formula	space group	system	theory	result
Al₄P₃As	Amm2, No. 38	-	optB86b-vdW	electron effective mass 0.31 m_0
LaGe₂TaO₈	I4̄, No. 82	-	DFT-PBEsol	birefringence (n_e − n_o) -0.072
In2Al4P3Bi3	P3m1	-	DFT (LDA)	D(E) averaged from about 0.4 eV below to about 0.4 eV above E_F 0.164 states/eV per atom
PdSe2	Pa-3	+0.75% biaxial strain in the (001) plane	PET-OMAD-S (machine-learned potential)	strain energy 0.524 meV per atom; average in-plane stress (σ_xx + σ_yy)/2 (tensile > 0) 0.612 GPa
Ca₂Sn₃	Immm, No. 71	-	DFT-HSE06	D(E) averaged from about 0.2 eV below to about 0.2 eV above E_F 0.435 states/eV per atom
ScTa₅	P6̄2m, No. 189	-	vdW-DF	average volume per atom 19.6 Å^3/atom
ZrV₂O₄	Imma, No. 74	-	DFT-r2SCAN	formation energy per atom -2.86 eV/atom
BaIrNiCu	R3m, No. 160	-	DFT (LDA)	theoretical E_g 0.00 eV